Simulation summary

Compound  Space group  System  Functional  Remark  Result
a free-standing (-101) film of 4 cation layers cut from monoclinic (P21/c) Hf0.5Zr0.5O2  -  Hf and Zr in alternate planes, bare  r2SCAN+rVV10  not checked against measurements; the film left that phase as it relaxed, and what it became depends on the search  ⟨q_Bader⟩ of cations in cation layer 1 (surface layer = 1, average of both faces) 2.60 e; ⟨q_Bader⟩ of cations in cation layer 2 (surface layer = 1, average of both faces) 2.65 e
gas-phase reaction SiCl3OH → SiCl3O + H  -  -  ωB97M(2)//PBE0-D3(BJ)  not checked against measurements  ΔHr(T = 298 K) 514.7 kJ/mol
ZrO2  P42/nmc  O-site S  DD-RSH-CAM  -  distance between S and its nearest neighbor O in the +6 charge state 1.52 Å; displacement of S from the lattice site in charge state +6 1.94 Å; distance between S and its nearest neighbor O in the +2 charge state 1.64 Å; displacement of S from the lattice site in charge state +2 0.08 Å; distance between S and its nearest neighbor Zr in the 0 charge state 2.41 Å; displacement of S from the lattice site in charge state 0 0.01 Å
pristine Mo(110)  -  ordered monolayer of the thiol C18H38S (R-SH → RS* + ½ H2, R = octadecyl), 3.58 molecules per nm², 1 per cell  BEEF-vdW on rev-vdW-DF2 geometries  this kind of calculation missed its lab check; such changes were mostly too negative  work function change upon coating -1.47 eV